[r2SCAN+U] monoclinic CoAu2F8 in P2_1/c: net spin moment = 0.0 Bohr magnetons per atom
[r2SCAN+U] monoclinic Cs3Ba2PuO6 in C2/m: principal EFG component V_zz at the Ba site = 19.1 ×10²¹ V/m², Ba quadrupolar asymmetry parameter η_Q = 0.08, unsigned quadrupole coupling constant (QCC) of Ba = 109 MHz, Ba NQR frequency ν_NQR (highest line) = 54.7 MHz